Calculated properties

Q: What does OFR2 give for Hf₂TaSe₆ [No. 148] (+1.6% biaxial strain in the (0001) plane)?
A: The density of states within about 0.2 eV of the Fermi level is 0.471 states/eV per atom.

Q: What does DFT (PBEsol) give for In₅AlAs₃Sb₃ [No. 38]?
A: The density of states within about 0.4 eV of the Fermi level is 0.354 states/eV per atom.

Q: What does DFT (PBEsol) give for Au8Ag [I4/mmm] (+1% uniaxial strain along [110], other dimensions held) (remark: doubtful)?
A: The density of states within about 0.2 eV of the Fermi level is 0.253 states/eV per atom.

Q: What does DFT (PBEsol) give for BaSe₆ [No. 15]?
A: The mean distance from the Se site to its first shell of neighbours is 2.434 Å.

Q: What does PET-OMAD-S+D3(BJ) (machine-learned potential) give for C₂N₄O₄S₃ [No. 15] (at 1.5 GPa) (remark: without LO-TO splitting)?
A: The highest zone-center phonon is 1552 cm-1.

Task: estimate the HSE06 hybrid DFT result for SbGaO₂S [No. 99].
Answer: electron effective mass 0.33 m_e

Q: What does AM05 give for zinc-blende AlAs?
A: The theoretical band gap is 1.42 eV.
Measurements on AlAs (F-43m) find a band gap of 2.23 eV.

Task: estimate the SevenNet-0+D3(BJ) (machine-learned potential) result for AgHg₂GaS₂Se₂ [No. 8].
Answer: shear modulus (Hill average) 9.07 GPa, Young's modulus (Hill average) 25.53 GPa, Poisson's ratio (Hill average) 0.407, longitudinal speed of sound in a polycrystal 2.958 km/s, transverse speed of sound in a polycrystal 1.171 km/s and elastic Debye temperature 134.9 K

Task: estimate the N12 result for Ag₂CuInS₄ [No. 39] (remark: doubtful: it includes the strain energy of another functional's geometry).
Answer: energy relative to the I-4 order 5.540 meV/atom

Q: What does TASK give for RaAgSF [No. 129] (+3% uniaxial strain along [001], other dimensions held)?
A: The hole mass (harmonic mean over directions) is 1.072 m_e.

Q: What does HSE06 hybrid DFT give for Lu4SbSe3 [I4/mmm]?
A: The elastic constant C33 is 209.3 GPa, the elastic constant C44 is 23.16 GPa, the Poisson's ratio (Hill average) is 0.285, the longitudinal speed of sound in a polycrystal is 3.860 km/s, the transverse speed of sound in a polycrystal is 2.115 km/s and the elastic Debye temperature is 244.1 K.

Q: What does PET-OMat-S (machine-learned potential) give for CoPd₂Ni₅ [No. 65]?
A: The shear modulus (Hill average) is 78.42 GPa, the Young's modulus (Hill average) is 205.3 GPa, the Poisson's ratio (Hill average) is 0.309, the longitudinal speed of sound in a polycrystal is 5.387 km/s, the transverse speed of sound in a polycrystal is 2.832 km/s and the elastic Debye temperature is 411.9 K.

Task: estimate the MN12-SX result for YPt₇ [No. 225].
Answer: theoretical band gap 0.00 eV

Task: estimate the SCAN result for Ti2Fe [I4/mmm] (remark: doubtful: it includes the strain energy of another functional's geometry).
Answer: formation energy -0.20 eV/atom

Q: What does SevenNet-l3i5 (machine-learned potential) give for Ti₃Ir₂NiPb₂Si [No. 38]?
A: The lowest optical phonon at the zone centre (negative if imaginary) is 51.12 cm⁻¹.

Q: What does r2SCAN meta-GGA give for Cs6AgAuSe2 [P-6m2]?
A: The electron effective mass is 0.58 m_e.